Calculated properties

Ti4MoCo (space group Amm2), (001) facet by DFT (r2SCAN) -> surface energy 2.15 J/m²
Ba2Ir5B4 (space group Fmmm), (010) facet by DFT (r2SCAN) -> surface energy 1.07 J/m²
TiMn2 (space group P63/mmc), (10-10) surface by DFT (r2SCAN) -> surface energy 1.99 J/m²
Li4FeSbO6 (space group C2), (001) facet by r2SCAN+U -> surface energy 0.92 J/m²
Sb6O13 (space group Imm2), (100) surface by r2SCAN+rVV10 (remark: perhaps lowered by a distortion) -> surface energy 1.14 J/m²
Hf2Ta2Al3 (space group P6/mmm), (10-10) facet by DFT (r2SCAN) -> surface energy 2.24 J/m²
rhombohedral perovskite LaCuO3, (12-32) facet by r2SCAN+U -> surface energy 1.36 J/m²
SeO2 (space group P42/mbc), (201) surface by DFT (r2SCAN) -> surface energy 0.24 J/m²